| Crystal | Space group | Method | Result |
|---|---|---|---|
| rhombohedral Ba₈Te₄Se₃S | No. 166 | r2SCAN+rVV10 | shear modulus G 21.1 GPa; Young modulus 53.2 GPa; Poisson coefficient 0.26; D_calc 5.00 g cm⁻³; bulk modulus B 36.7 GPa; Ranganathan–Ostoja-Starzewski anisotropy index 1.3 |
| orthorhombic Pd₄CuTe | No. 63 | DFT-r2SCAN | V/N 15.6 A^3/atom |
| monoclinic Sn₂OF₂ | No. 11 | r2SCAN+rVV10 | Sn 5s electron count per atom (filled states) 1.6; mean energy of the filled tin 5s states measured from the valence band edge -4.85 eV; Sn 5p electron count per atom (filled states) 1.1; mean energy of the filled tin 5p states measured from the valence band edge -4.01 eV; O 2p electron count per atom (filled states) 5.0; mean energy of the filled oxygen 2p states measured from the valence band edge -4.16 eV |
| Ba4Pd | I4/mmm | r2SCAN+rVV10 | nearest-neighbour bond length d(Ba–Pd) 3.11 angstrom |